Simulation summary

- solid Ga(thf)Cl3, molecular crystal, space group P21/m, 2 formula units per primitive cell: r2SCAN-D4//rev-vdW-DF2 (remark: the same calculation in rev-vdW-DF2 missed its lab check on differences between like compounds; melting and decomposition are ignored; this method overstates metal-organics' vapor pressures, on average over tenfold) log10 of the vapor pressure in Pa at 25 °C 0.4, log10 of the vapor pressure in Pa at 50 °C 1.5, log10 of the vapor pressure in Pa at 100 °C 3.3, log10 of the vapor pressure in Pa at 150 °C 4.7, sublimation temperature at 1 Torr vapor pressure 338 K